DFT results

r2SCAN+rVV10 run on SnS-type monolayer SnSiSe2 with Si and Se in the upper half and Sn and Se in the lower half, second-lowest form kept from a search in a 2×2 cell, on the polar form's lattice, space group P1 (remark: not checked against measurements; only roughly relaxed, and may have returned to the polar or another known form) finished: magnitude of the electrostatic potential step across it = 0.59 V, thickness between its outer atomic planes = 3.37 Å